Q: What does r2SCAN+rVV10 with HSE06 band edges give for Pm-3m ThTe(110) on Fm-3m Mg2Ge(111) (remark: this method failed a lab check: a barrier's change between two metals on one substrate)?
A: The φ_Bn is 0.0541 eV and the φ_Bp is 0.367 eV.

Task: estimate the r2SCAN+rVV10 result for rhombohedral CuAlO2(01-12) with a ZnTe(110) overlayer.
Answer: separation work 0.615 J m⁻², shortest interatomic distance across the interface 2.10 angstrom and interface dipole Δ 0.410 eV

Task: estimate the r2SCAN+rVV10 with HSE06 band edges result for the K(110)/K2S(110) interface, lattice match 2 (remark: this method failed a lab check: a barrier's change between two metals on one substrate).
Answer: φ_Bn 0.777 eV and φ_Bp 2.58 eV

Q: What does r2SCAN+rVV10 give for Fd-3m Pd13Te3(111) on P63/mmc Hf3Al3C5(0001)?
A: The separation work is 3.73 J m⁻², the shortest interatomic distance across the interface is 2.28 angstrom and the V_CPD is 1.46 eV.

Task: estimate the r2SCAN+rVV10 result for Pnma PdSi(111) on Pnma TiSi(001).
Answer: separation work 2.85 J m⁻², shortest interatomic distance across the interface 2.34 angstrom and V_CPD 0.680 eV

Task: estimate the r2SCAN+rVV10 with HSE06 band edges result for R-3m AgScO2(0001) on F-43m BN(110).
Answer: hole barrier from AgScO2 into BN 2.52 eV and electron barrier from BN into AgScO2 0.253 eV

Task: estimate the r2SCAN+rVV10 with HSE06 band edges result for the LaOBr(001)/monoclinic Ga2O3(100) heterojunction.
Answer: hole barrier from LaOBr into Ga2O3 0.0538 eV and electron barrier from Ga2O3 into LaOBr 0.911 eV

Task: estimate the r2SCAN with HSE06 band edges result for W on InAlP2(110) (remark: this method failed a lab check: a barrier's change between two contacts on one III–V crystal; this method failed a lab check: a barrier's change between two nitrides or other such compounds on Si or Ge).
Answer: φ_Bn 0.839 eV and φ_Bp 1.39 eV

Task: estimate the r2SCAN+rVV10 result for MoSe2 monolayer contacted by Sb(01-12).
Answer: W_ad (unrelaxed) 0.356 J m⁻², height of the monolayer above the substrate surface 3.43 angstrom, contact work function 4.20 eV and shift of the vacuum level caused by the 2D overlayer 0.153 eV

Q: What does r²SCAN give for copper containing dissolved oxygen at 900 kelvin?
A: The Gibbs free energy of grain boundary segregation is -0.751 eV, the strongest segregation energy is -1.21 eV and the volume change per solute atom is 11.5 Å^3.

Task: estimate the r2SCAN+rVV10 result for MoSe2(0001) with a BiO2(100) overlayer.
Answer: separation work 0.263 J m⁻², shortest interatomic distance across the interface 3.42 angstrom and interface dipole Δ -0.0153 eV

Q: What does r²SCAN give for Ag on CdSe(0001)?
A: The interfacial energy is 0.562 J m⁻².

Task: estimate the r2SCAN+rVV10 result for FeSe2(010) with a V3B4(001) overlayer, lattice match 3.
Answer: shortest interatomic distance across the interface 2.37 angstrom and interface dipole Δ -0.544 eV

Task: estimate the HSE06 + spin-orbit coupling result for Si/Si0.125Ge0.875 on Si(001).
Answer: electron barrier from Si into Si0.125Ge0.875 0.329 eV, hole barrier from Si into Si0.125Ge0.875 -0.918 eV, calculated E_g(Si) 1.12 eV and calculated E_g(Si0.125Ge0.875) 0.534 eV

Task: estimate the r2SCAN+rVV10 result for AgInSe2(101) with a BaZnOS(110) overlayer.
Answer: separation work 1.09 J m⁻², shortest interatomic distance across the interface 2.04 angstrom and interface dipole Δ -0.900 eV

Task: estimate the r2SCAN+rVV10 result for YPO4(100) with a ZrPtGe(001) overlayer (remark: this method failed a lab check: work of separation).
Answer: separation work 0.873 J m⁻²

Task: estimate the r2SCAN+rVV10 result for Ge(100) with a hexagonal C(0001) overlayer (remark: this method failed a lab check: work of separation).
Answer: separation work 0.234 J m⁻²

Q: What does r2SCAN+rVV10 give for BaMg2Sb2(0001) with an Al(111) overlayer?
A: The shortest interatomic distance across the interface is 2.77 angstrom and the interface dipole Δ is 0.700 eV.

Task: estimate the r2SCAN+rVV10 result for SnO2(100) with a TeO3(01-12) overlayer.
Answer: separation work 1.77 J m⁻², shortest interatomic distance across the interface 1.90 angstrom and interface dipole Δ 1.53 eV

Task: estimate the r2SCAN+rVV10 with HSE06 band edges result for the MnF2(100)/BaSnO3(110) heterojunction.
Answer: hole barrier from MnF2 into BaSnO3 0.703 eV and electron barrier from BaSnO3 into MnF2 2.94 eV

Q: What does r2SCAN+rVV10 with HSE06 band edges give for phosphorene monolayer contacted by CoSi2(110) (remark: the sheet didn't stay whole; this method failed a lab check: a barrier's change between two contacts, against spectra)?
A: The φ_Bn is 0.609 eV and the φ_Bp is 0.908 eV.

Q: What does r²SCAN give for a Pt/ZnS(001) Schottky contact?
A: The interfacial energy is 0.901 J m⁻².

Q: What does r2SCAN+rVV10 give for ScB2(10-11) with a Mo3Ga(100) overlayer?
A: The separation work is 3.45 J m⁻², the shortest interatomic distance across the interface is 2.20 angstrom and the V_CPD is 0.905 eV.

Task: estimate the r2SCAN+rVV10 with HSE06 band edges result for the TaB(010)/ZnSe(110) interface (remark: this method failed a lab check: a barrier's change between two metals on one substrate).
Answer: φ_Bn 0.728 eV and φ_Bp 1.61 eV

Q: What does r2SCAN+rVV10 give for P4/mmm SrNb4O6(001) on P63/mmc CaIn2P2(0001), fit 2 (remark: this method failed a lab check: work of separation)?
A: The separation work is 1.08 J m⁻².

Q: What does r2SCAN+rVV10 with HSE06 band edges give for the HfS3(001)/InP(110) heterojunction?
A: The hole barrier from HfS3 into InP is -1.13 eV and the electron barrier from InP into HfS3 is -0.572 eV.

Task: estimate the r2SCAN+rVV10 with HSE06 band edges result for monolayer PtSeTe stacked on monolayer WSeS.
Answer: electron barrier from WSeS into PtSeTe 0.215 eV

Task: estimate the r2SCAN+rVV10 with HSE06 band edges result for P63/mmc AgCoO2(0001) on Pnnm FeP2(001).
Answer: hole barrier from AgCoO2 into FeP2 -0.482 eV and electron barrier from FeP2 into AgCoO2 0.698 eV

Q: What does a dielectric-dependent hybrid + spin-orbit coupling give for the junction between BaTiO3 and SrTiO3 on a (001) BaTiO3 substrate?
A: The hole barrier from BaTiO3 into SrTiO3 is 0.0160 eV, the calculated E_g(BaTiO3) is 3.19 eV and the calculated E_g(SrTiO3) is 3.37 eV.
Measurements on the interface of SrTiO3 with BaTiO3 find a valence band offset of 0 eV (in size).

Q: What does r2SCAN+rVV10 give for ZrIr3(100) with a HoS(100) overlayer?
A: The separation work is 3.51 J m⁻², the shortest interatomic distance across the interface is 2.89 angstrom and the V_CPD is -2.78 eV.

Task: estimate the r2SCAN+rVV10 with HSE06 band edges result for the AlGaN2(100) [wurtzite (11-20)]/GaAs(110) heterojunction.
Answer: hole barrier from AlGaN2 into GaAs -2.06 eV and electron barrier from GaAs into AlGaN2 1.02 eV

Q: What does r2SCAN+rVV10 give for R-3m RbTbS2(0001) on P63/mmc MoTe2(0001)?
A: The separation work is 0.218 J m⁻², the shortest interatomic distance across the interface is 3.62 angstrom and the interface dipole Δ is -2.19 eV.